Computed values

1. α-cristobalite SiO2(101) with 4.9 single silanols per nm², band of the Si-O stretch of OH bonded to Hf and Si (mixed with the motion of the slab's own bonds; one mode per cell) at the reacting site before the step Hf-O-H* + SiH3(NiPr2) → Hf-O-SiH3* + HNiPr2 (earlier: HfCl4 binds at O-H and loses Cl as HCl, then H2O replaces the grafted group's Cl with OH, releasing HCl (three times)), 1.6 nm² cell: r2SCAN+rVV10 (remark: such values missed their lab check in r2SCAN+rVV10) harmonic wavenumber 857 cm-1
2. beta-silicon nitride, Hᵢ–C(N) pair, charge 0, Cs symmetry, local vibrational mode: the 2nd highest of 2, a bend or wag of H across its bond to C: DFT (r2SCAN) (remark: may lie within the host's longitudinal optical band) harmonic wavenumber 1176 cm-1, harmonic wavenumber (¹³C in place of ¹²C at the defect's C) 1168 cm-1
3. otherwise hydrogen-covered silicon (110) face, band of the Si-H stretch of SiH bonded to Si (one mode per cell) at the reacting site after the step Si2H5* → SiH* + SiH4(g) (at two bonded surface atoms (Si-Si2H5 and Si-H)), 1.3 nm² supercell: r2SCAN+rVV10 (remark: the product may have lower forms) harmonic wavenumber 2094 cm-1, anharmonic wavenumber (Morse estimate) 2017 cm-1, harmonic wavenumber with D in place of H 1505 cm-1
4. 4H-SiC (P63mc), interstitial C next to interstitial O, 4H polytype, charge +2, Cs symmetry, local vibrational mode: the 3rd highest of 6 found about its light atoms: RPBE at r2SCAN's lattice (remark: further local modes may be missing) harmonic wavenumber 1032 cm-1